First-principles data

r2SCAN+rVV10 gives K$_{2}$PtBi$_{2}$ [No. 14] a volume of 30 Å³ per atom.